DFT results

r²SCAN predicts that Fe4LuGe2 [Pnnm] has a magnetization M of 1.4 μB/atom.
r²SCAN predicts that CuKS [Pnma] has a magnetization M of 0.0 μB/atom.
GGA-PBEsol predicts that NiBaAs [Pnma] has a magnetization M of 0.0 μB/atom.
r²SCAN gives Ir2RuSi2 [P-3m1] a magnetization M of 0.0 μB/atom.
r²SCAN+rVV10 gives CsBCl4 [Pnma] a magnetization M of 0.0 μB/atom.
r²SCAN+rVV10 gives Cr2Te2BrCl [Pmm2] (remark: the magnetic order is undecided) a magnetization M of 1.0 μB/atom.
r²SCAN gives AlLuB2O6 [C2/c] a magnetization M of 0.0 μB/atom.
r²SCAN+rVV10 predicts that HgKSbS3 [P2_1/c] has a magnetization M of 0.0 μB/atom.